First-principles data

According to DFT-HSE06, P 2p3/2 core electrons in zinc blende aluminum phosphide has a binding energy EB (E_VBM = 0) of 127.30 eV.
According to DFT-r2SCAN, O 1s core electrons in Gd2 O4 Sr1 in Pnma (reference: IrO2, in space group 136) has a binding energy EB (E_VBM = 0) of 527.49 eV, a XPS chemical shift of -2.51 eV, a core-level shift in the initial-state approximation of -3.89 eV and a screening contribution to ΔEB of 1.39 eV.